With DFT (LDA), we obtain for NiCu3 in R-3m (+1% biaxial strain in the (0001) plane) a density of states N(E) averaged over approximately E_F ± 0.2 eV of 0.492 states/eV per atom, an average electron speed at the Fermi level of 5.624 10⁵ m/s, an E_strained − E_unstrained of 2.563 meV/atom and an average of the two in-plane principal stresses (tension taken as positive) of 3.720 GPa.